Compound; Space group; Case; Functional; Remark; Electronic density of states near the Fermi level (within about 0.2 eV) [states/eV per atom]
VAlO3; R32, #155; +1% (0001) biaxial strain; AM05; doubtful: the average over energy may be far from the value at the Fermi level itself, and can even change the other way; 0.484